First-principles data

According to r²SCAN+rVV10, the LaO4Sc2 (130) surface (Cmcm, #63) has a work function of 2.6 eV.

According to r²SCAN, the OPb2Zr6 (100) surface (P4/mnc, #128) has a work function of 3.4 eV.

According to r²SCAN, the (10-12) surface of Ag2P3O9 (P63/mcm) has a work function of 8.0 eV.

At the r²SCAN level, the C2Hf2Ta (131) surface (C2/c, #15) shows a work function of 3.8 eV.

At the r²SCAN level, the AsCu8 (110) surface (Cmcm, #63) shows a work function of 4.6 eV.

At the r²SCAN level, the Fe4Rh3 (310) surface (C2/m, #12) shows a work function of 4.3 eV.

At the r²SCAN level, the (001) surface of Zr4PtGa (I422) shows a work function of 4.2 eV.

According to r²SCAN, the Pt3Si (20-1) surface (C2/m, #12) has a work function of 5.5 eV.